Q: What does LDA on r2SCAN+rVV10 geometries give for an unsupported 8-cation-layer (011) slab cleaved from ferroelectric o-ZrO2 (Pca21) (polar axis c, with 1 × (3 O replaced by 2 N) on each face per 38 Å² cell) (remark: not checked against measurements)?
A: The vacuum level at the polarization's positive face minus that at its negative face is -0.50 eV.